| Compound | Functional | Remark | Work of adhesion (at most twice the metal's surface energy) [J/m²] |
|---|---|---|---|
| Cd(0001)/wurtzite-type GaN(11−20) | r2SCAN+rVV10 | this method failed its lab check | 1.01 |
| Bi(0001) on MoN(10−11) (δ-MoN structure) | r2SCAN+rVV10 | - | 0.48 |
| Sb(0001) on Mo-ended MoB2(0001) (rhombohedral MoB2 structure) | r2SCAN+rVV10 | - | 0.42 |
| Ba(110) on Ta2Si(112) (CuAl2 structure) | r2SCAN+rVV10 | - | 0.88 |
| Au(111) on Mo-ended MoB2(0001) (rhombohedral MoB2 structure) | r2SCAN+rVV10 | - | 2.78 |
| Au(111) on Mo2B(101) (CuAl2 structure) | r2SCAN+rVV10 | - | 2.03 |
| TiN(001)/anti-anatase-type Mo2N(100) | r2SCAN+rVV10 | - | 3.14 |
| Cd(0001) on Al-ended Nb2AlC(0001) (211 MAX structure) | r2SCAN+rVV10 | - | 1.03 |
| Sb(0001)/B-terminated aluminium diboride-type ZrB2(0001) | r2SCAN+rVV10 | - | 0.44 |
| Bi(0001)/TiSi2(001) (C54 type) | r2SCAN+rVV10 | - | 0.74 |
| Sb(0001)/B-terminated aluminium diboride-type TiB2(0001) | r2SCAN+rVV10 | - | 0.43 |
| Cd(0001)/FeSi-type RhSi(110) | r2SCAN+rVV10 | - | 1.02 |
| Sb(0001)/molybdenum disilicide-type MoSi2(110) | r2SCAN+rVV10 | - | 0.72 |
| Bi(0001) on HfSi(111) (FeB structure) | r2SCAN+rVV10 | - | 0.48 |